{"compound": "gaseous S(OH)(OiPr)", "system": "name: hydroxo(isopropoxo)sulfur", "method": "binary-encounter-Bethe (BEB) theory on Hartree-Fock orbitals with an ωB97M-V threshold", "remark": "not checked against measurements", "total electron-impact ionization cross section at 10 eV [Å²]": 0.232, "total electron-impact ionization cross section at 12 eV [Å²]": 0.606, "total electron-impact ionization cross section at 15 eV [Å²]": 1.52, "total electron-impact ionization cross section at 20 eV [Å²]": 4.23, "total electron-impact ionization cross section at 30 eV [Å²]": 8.73, "total electron-impact ionization cross section at 50 eV [Å²]": 12.8}
{"compound": "TiAlN₂", "space_group": "I4₁/amd, tetragonal", "system": "Agᵢ diffusion, atomically ordered alloy", "method": "r²SCAN", "Bader charge of Ag (in the lowest state) [e]": -0.13, "magnetic moment of Ag (in the lowest state) [μB]": 0.0, "relaxation volume (in the lowest state) [Å³]": 28.0, "shortest Ag-N distance (in the lowest state) [Å]": 1.96, "shortest Ag-Al distance (in the lowest state) [Å]": 2.20, "shortest Ag-Ti distance (in the lowest state) [Å]": 2.40}
{"compound": "Ti at the Σ13 (431)[1̄11] STGB in fcc Cu", "system": "area per solute atom of 0.98 nm²", "method": "r²SCAN", "remark": "only its sign was checked against measurements", "Rice-Wang change in the work of separation per solute atom (negative if embrittling) (solute at its most stable site on either fracture surface) [eV]": 0.28, "change in the work of separation per area (solute at its most stable site on either fracture surface) [J/m²]": 0.05}
{"compound": "gas-phase dissociative electron attachment e⁻ + GeMe(OH)3 → GeMe(OH)2⁻ + OH", "method": "PBE0-D3(BJ)//ωB97X-D3(BJ)", "remark": "not checked against measurements", "thermochemical threshold energy at 0 K [eV]": 2.67}
{"compound": "reaction [Bi(H₂O)₈]³⁺ + CH₂N₅⁻ ⇌ [Bi(CH₃N₅)(OH)(H₂O)₅]²⁺ + 2 H₂O in aqueous solution", "system": "ligand, in any protonation state: 5-aminotetrazolate", "method": "ωB97M-V/C-PCM//B3LYP-D4 with no outer waters", "remark": "the same calculation in ωB97M-V/SMD missed its lab check", "log10 of the binding constant at 25 °C": 16.7}
{"compound": "Al-terminated Cmmm Al2Ti(001) with a flat, clean surface", "system": "primitive surface cell, with the a axis shorter than b", "method": "r2SCAN + Boltzmann transport", "remark": "this method missed its lab check on pure metals", "diffuseness 1 - p of electron scattering (share of drift momentum lost, 0 if specular)": 0.112, "added resistivity times thickness per surface of a thick film (averaged over current directions) [μΩ cm nm]": 2.97, "added resistivity times thickness per surface of a thick film (current along [100]) [μΩ cm nm]": 2.59, "added resistivity times thickness per surface of a thick film (current along [010]) [μΩ cm nm]": 3.35, "diffuseness 1 - p of electron scattering (share of drift momentum lost, 0 if specular) (before relaxation)": 0.097, "added resistivity times thickness per surface of a thick film (if it were fully diffuse) [μΩ cm nm]": 26.61}
{"compound": "(101) face of alpha-cristobalite SiO₂ carrying 4.9 hydroxyls per square nanometre as single silanols", "system": "surface O atom (bonded to 2 Si, and to Mg of the adsorbate; 1.7 Å below the adsorbate-free surface's top heavy atom) beside the adsorbed product of the step Mg-O-H* + HfCl4 → Mg-O-HfCl3* + HCl (earlier: MgCp2 binds at O-H and loses Cp as CpH, then H2O replaces the grafted group's Cp with OH, releasing CpH), 0.61 nm⁻² coverage", "method": "r2SCAN on r2SCAN+rVV10 geometries", "remark": "the product may have lower forms", "Bader charge of O (ground state) [e]": -1.64, "Bader charge of O (with the core hole, counting its charge) [e]": -0.93}
{"compound": "reaction Co(iPr-amd)2* + H* → Co(iPr-amd)* + HiPr-amd* on Al/Co-terminated CoAl(110)", "system": "HiPr-amd: N,N'-diisopropylacetamidine, iPr-amd: N,N'-diisopropylacetamidinate", "method": "r2SCAN+rVV10//rev-vdW-DF2", "remark": "the same calculation in rev-vdW-DF2 missed its lab check; the energy of spin polarization is rev-vdW-DF2's; the program warned about an electronic state; may be too high, as its change with spin is borrowed; the slab's lower magnetic state isn't used", "activation barrier from the separately adsorbed reactants [eV]": 2.11}
{"compound": "amorphous InGaZnO4", "system": "O atom (bonded to 1 In, 1 Ga and 1 Zn; 3.89 Å from the defect) at interstitial H (charge -1; as H on metal; nearest metals Zn at 1.6 Å, Zn at 1.8 Å, In at 2.7 Å, In at 2.7 Å and Zn at 3.2 Å)", "method": "HSE06 on r2SCAN geometries", "remark": "such values missed their lab check; a learned potential made the glass; usually not the lowest form at this charge; includes a lasting rearrangement of the glass", "quadrupole coupling C_Q of ¹⁷O [MHz]": 3.68}
{"compound": "P21/c monoclinic phase of ZrO₂ with Y dopants on 3.12% of cation sites and Nb co-dopants on 3.12%", "system": "fully relaxed, single Zr₃₀YNbO₆₄ SQS", "method": "LDA", "remark": "not checked against measurements", "mean optical permittivity": 5.33}
{"compound": "HCOO* dissociation to HCO* + O* at the (211) surface of rhodium", "method": "RPBE//rev-vdW-DF2", "activation barrier from the adsorbed reactant [eV]": 1.72}
{"compound": "the reaction CHC(O)O* → CO2* + CH* on Ir(111)", "method": "RPBE//rev-vdW-DF2", "activation barrier from the adsorbed reactant [eV]": 0.65}
{"compound": "wurtzite Al0.75Sc0.25N with Mg on 4.17% of the cation sites and Zr on 4.17% of the cation sites", "system": "stress-free, one quasi-random Al32Sc12Zr2Mg2N48 cell, single domain", "method": "HSE06", "remark": "not checked against measurements", "piezoelectric constant e33 [C/m²]": 2.43, "piezoelectric constant e31 [C/m²]": -0.71, "piezoelectric constant e15 [C/m²]": -0.28, "piezoelectric constant e31,f of a clamped film [C/m²]": -2.14}
{"compound": "first intermediate (INT1) of the Si(OH)₃-NHSi(CH₃)₃ + OH⁻ reaction in water (Si–N bond cleavage, cluster model of SiCN)", "system": "3 further explicit waters, etchant at 1 mol/L, associative path; at this point: adduct", "method": "ωB97M-V/SMD//B3LYP-D4", "Si-N Wiberg bond order (bond to the leaving group)": 0.70, "intrinsic atomic orbital charge on the central Si [e]": 1.81, "intrinsic atomic orbital charge on the leaving N [e]": -1.16}
{"compound": "gaseous Rh(OH)2", "system": "name: dihydroxorhodium", "method": "PBE0-D3(BJ)//ωB97X-D3(BJ)", "remark": "not checked against measurements; a ground state's spin is unsure", "adiabatic ionization energy [eV]": 9.16}
{"compound": "W", "space_group": "Im3̄m, cubic", "system": "Ta_W at the unstable stacking fault along the 1/2[111̄] slip path on (112)", "method": "RPBE on r2SCAN geometries", "remark": "not checked against measurements", "segregation energy (on the site nearest the fault plane, negative if bound) [eV]": 0.055}
{"compound": "germanium dangling bond with three silicon neighbors near the interface between SiO₂ and relaxed Si₀.₇₅Ge₀.₂₅(001)", "system": "0.5 Å into the Si0.75Ge0.25 from interface 2, total charge 0, reaction: Ge• + H2 → Ge-H + H", "method": "LC-ωPBE", "remark": "one path at one site in one model; the released atom ends up bonded, not free; the same calculation in HSE06 missed its lab check", "energy of the transition state relative to the neutral dangling bond alone and H2 in the gas [eV]": 1.35, "energy of the final state relative to the neutral dangling bond alone and H2 in the gas [eV]": -0.04, "reaction energy from separated reactants to separated products [eV]": 1.11}
{"compound": "bare Mo(110)", "system": "reaction C4H9S* → C4H9* + S* at a full inhibitor layer of butanethiol (bound by BuSH → C4H9S* + ½ H2; 5.9 per nm²), 1.54 nm² cell", "method": "optB88-vdW//r2SCAN+rVV10", "remark": "r2SCAN+rVV10 missed its lab check on layers' densities and losses; the products may lie far above their lowest places", "reaction energy (to the adsorbed products) [eV]": 0.06}
{"compound": "bare m-HfO₂(001) with adsorbed WF₆", "system": "coverage 0.95 per nm², reacted: split into WOF5 (with O from the surface, on Hf) and F (on Hf), 1 W-F bond opened", "method": "ωB97M-V//r2SCAN+rVV10", "remark": "not checked against measurements; the surface is metastable, as it has a lower form; other products may be lower", "reactive adsorption energy from the gas (negative if exothermic) [eV]": -4.27}
{"compound": "amorphous Al2O3 with 7.2 OH per nm²", "system": "reaction OH* + phenol → OPh* + H2O, 1.11 nm² cell", "method": "rev-vdW-DF2//r2SCAN+rVV10", "remark": "r2SCAN+rVV10 missed its lab check on barriers; one patch of a glass that a learned potential made; the slab has a lower form", "transition-state energy (relative to the separated reactants) [eV]": -0.36}
{"compound": "Rh(CH3CH(CH2)CH3)F adsorbed on Al/Rh-terminated RhAl(110)", "method": "optB88-vdW//rev-vdW-DF2", "remark": "the same calculation in rev-vdW-DF2 missed its lab check", "formation energy (against Rh(s), CH4(g), HF(g) and H2(g)) [eV]": 2.17}
{"compound": "AlB2-type ScB2", "space_group": "P6/mmm", "method": "r2SCAN + spin-orbit coupling", "remark": "not checked against measurements", "Fermi surface area summed over both spins [Å⁻²]": 28.9, "mean Fermi velocity [×10⁵ m/s]": 6.71, "density of states at the Fermi level [states/(eV atom)]": 0.282}
{"compound": "pyridine adsorbed on bare AlN(10-10)", "system": "adsorbed as the whole molecule, 1.08 per square nanometre", "method": "r2SCAN+rVV10", "remark": "not checked against measurements", "adsorption energy (negative if bound) [eV]": -1.96}
{"compound": "the reaction Al(CH3)Cl2* → Al(CH3)Cl* + Cl* on Al-terminated RuAl(100)", "method": "rev-vdW-DF2", "remark": "this method puts whole depositions too far uphill", "reaction energy (each species adsorbed separately) [eV]": 0.48}
{"compound": "isolated neutral Se–Se atom pair", "system": "lowest-energy state found, with respect to the isolated atoms", "method": "scalar-relativistic r2SCAN", "remark": "not checked against measurements", "interaction energy (1.2 Å apart) [eV]": 55.49, "interaction energy (1.3 Å apart) [eV]": 34.91, "interaction energy (1.4 Å apart) [eV]": 20.96, "interaction energy (1.5 Å apart) [eV]": 11.60, "interaction energy (1.6 Å apart) [eV]": 5.395, "interaction energy (1.8 Å apart) [eV]": -1.141}
{"compound": "otherwise H-covered (0001) surface of 4H-SiC", "system": "reaction SiCl2(g) + CH3* → CH2(SiHCl2)* (insertion in a surface bond) at a surface Si atom, H bonded to a neighbouring Si, A = 0.98 nm² per cell", "method": "r2SCAN+rVV10", "length of the new Si-C bond in the product [Å]": 1.86, "length of the new Si-H bond in the product [Å]": 1.47}
{"compound": "the first transition state in the aqueous cleavage of the Si-C bond of SiF-CH2 at a corner of the cage Si4(CH2)6, whose other corners bear H (a cluster model of SiC) by HF", "system": "3 further explicit waters, etchant at 1 mol/L, associative path; at this point: Si-F forms and 2 H transfers", "method": "ωB97M-V/SMD//B3LYP-D4", "remark": "a structure keeps a stray imaginary mode", "Si-C Wiberg bond order (bond to the leaving group)": 0.68, "intrinsic atomic orbital charge on the central Si [e]": 1.63, "intrinsic atomic orbital charge on the leaving C [e]": -1.10, "Si-F Wiberg bond order (forming bond)": 0.42}
{"compound": "monoclinic ZrO₂", "space_group": "P2₁/c, monoclinic", "system": "interstitial hydrogen atom paired with an oxygen-site vacancy, charge -2, spin 1/2, on the O site with 4 Zr at a mean 2.21 Å, about C1 symmetry, nucleus: Zr with 6 O at 2.11 to 2.29 Å, with the most spin", "method": "HSE06", "remark": "hardly checked against measurements for such a metal; the orbital term is left out, and may be large; the isotropic part lacks core polarization", "axial ⁹¹Zr hyperfine coupling b (A∥ = a + 2b) [MHz]": 7.68}
{"compound": "(0001) surface of GaN, three quarters of its topmost gallium atoms capped by NH₂ and the remainder by NH₃, after exchanging 1.0 NH₂ per square nanometer for fluorine", "system": "lateral cell area of 1.05 nm²", "method": "r2SCAN+rVV10", "remark": "from a provisional projection; the polar slab has an unscreened field", "mean F-Ga ICOHP (added F bonded to 1 Ga) [eV]": -5.89, "mean F-Ga bond order ICOBI (added F bonded to 1 Ga)": 0.52}
{"compound": "Ru (0001), bare", "system": "reaction HfCp(NMe2)3 → C11H22HfN3* + H* (by C-H scission; HfCp(NMe2)3 = (cyclopentadienyl)tris(dimethylamido)hafnium) at a full inhibitor layer of aniline (bound by aniline → C6H6N* + ½ H2; 1.9 per nm²), less one molecule per cell,, lateral cell area 1.57 nm², under 10 Pa of gas", "method": "transition-state theory on rev-vdW-DF2//r2SCAN+rVV10", "remark": "not checked against measurements; with estimated vibrations", "log10 of the net rate per site in s⁻¹, ignoring competing reactions (150 °C)": 4.1, "log10 of the net rate per site in s⁻¹, ignoring competing reactions (250 °C)": 4.1, "log10 of the net rate per site in s⁻¹, ignoring competing reactions (350 °C)": 4.0}
{"compound": "single Co atom on freestanding 1T-PtS₂ monolayer with one S vacancy in the top S layer", "method": "rev-vdW-DF2 on r2SCAN+rVV10 geometries", "remark": "not checked against measurements; assumes that the spin changes freely", "barrier to pass through the sheet from where it lands (from above) [eV]": 2.04, "barrier to pass through the sheet from where it lands (from below) [eV]": 1.43}
{"compound": "substrate-free HfO₂ film 6 cation layers thick, cut parallel to the (101) plane of the tetragonal P42/nmc crystal", "system": "indexed on a 3.6 × 3.6 × 5.2 Å cell, bare, doped with 1 La for Hf and 1 interstitial H per 45 Å² cell, dopants in the second cation layer", "method": "PBEsol on r2SCAN+rVV10 geometries", "remark": "not checked against measurements; the doped film is only metastable", "solution energy (taking up hexagonal La2O3 and H2O and giving off monoclinic HfO2) [eV per La]": -0.359, "change on doping in the vacuum-level step (face near the dopants minus far face) [eV]": 0.07}